{"formula": "BeAl2Te3Se", "sg": "P1", "xc": "DFT-r2SCAN", "maximum phonon frequency at Γ (simulation cell) [1/cm]": 456.7, "mixing enthalpy with respect to I4̄ BeAl₂Te₄ and I4̄ BeAl₂Se₄ [meV per atom]": 15.82}
{"formula": "HgZn₅O₆", "sg": "C2/m", "xc": "DFT-HSE06", "formation enthalpy [eV atom⁻¹]": -1.1}